| Formula | Symmetry | Case | Functional | Remark | Result | experimental value |
|---|---|---|---|---|---|---|
| rhombohedral Mn2Pd4InSn | R-3m, #166 | spins antiparallel between neighbouring (0001) planes | DFT (PBEsol) | - | volume 15.8 Å³ per atom | - |
| rhombohedral RuAgF6 | R-3, #148 | ε_[0001] = -1.2%, uniaxial | DFT (PBEsol) | doubtful | hole mass (harmonic mean over directions) 3.413 m_e | - |
| trigonal Li2ReBr6 | P-31m, #162 | - | DFT-LDA | not the ground state; doubtful: it includes the strain energy of another functional's geometry | formation energy -1.11 eV per atom | - |
| Cs2SCl2Br4 | I4/mmm | - | DFT (PBEsol) | - | bulk modulus 12 GPa | - |
| rhombohedral RhCo2CuAl4 | R-3m, #166 | - | BLYP | - | density of states within about 0.2 eV of the Fermi level 0.573 states/eV per atom | - |
| tetragonal Zr2Pd2InP | I-42d, #122 | ε_biax = +0.75% in the (100) plane | DFT (PBEsol) | - | median energy of the optical transitions 2.406 eV; energy relative to the unstrained cell 1.218 meV/atom; mean in-plane stress, positive in tension 1.361 GPa | - |
| monoclinic Ta2Mo9 | C2/m, #12 | - | EAM (force field) | - | lowest optical phonon at the zone centre (negative if imaginary) 100.9 cm⁻¹ | - |
| orthorhombic Pd2Pt6In | Imm2, #44 | - | DFT-LDA | - | density of states within about 0.2 eV of the Fermi level 1.057 states/eV per atom | - |
| trigonal NiAgPd2In2 | P3m1, #156 | - | rMS-RPBEl | - | density of states within about 0.2 eV of the Fermi level 0.450 states/eV per atom | - |
| orthorhombic Fe3Ir3Co8 | Cmmm, #65 | ε_[010] = -1.5%, uniaxial | r2SCAN meta-GGA | - | density of states within about 0.4 eV of the Fermi level 0.752 states/eV per atom; spin polarisation near the Fermi level -48.58 %; largest spin moment on one atom 3.124 μB | - |
| tetragonal carbon bisulfide (CS2) | P4_2/mnm, #136 | pressurized to 6 GPa | HSE06+D3 | doubtful | hole mass (harmonic mean over directions) 0.576 m_e | - |
| CuRh2Se4 | Fd-3m | - | r2SCAN meta-GGA | - | volume 19.6 Å³ per atom | - |
| monoclinic Ga3B2As4Sb | Cm, #8 | using the In3B2As4Sb cell parameters | HSE06 hybrid DFT | - | calculated smallest direct gap 0.677 eV | - |
| trigonal Nb4Mo2C3 | P3m1, #156 | - | PET-OMat-S (machine-learned potential) | - | volume 13.7 Å³ per atom | - |
| Mo2As3 | C2/m | +1.6% biaxial strain in the (001) plane, other dimensions held | DFT (PBEsol) | - | density of states within about 0.2 eV of the Fermi level 0.403 states/eV per atom; energy relative to the unstrained cell 8.097 meV/atom; mean in-plane stress, positive in tension 4.570 GPa | - |
| trigonal dimanganese nitride (Mn2N) | P-31m, #162 | up-up-down spin configuration | DFT (PBEsol) | - | largest spin moment on one atom 1.589 μB; energy relative to the parallel start -20.21 meV per Mn atom; density of states within about 0.2 eV of the Fermi level 0.900 states/eV per atom; spin polarisation near the Fermi level 10.92 % | Mn2N (orthorhombic, Pbcn): ordered moment 1.6 μB (for Mn, 120 K) |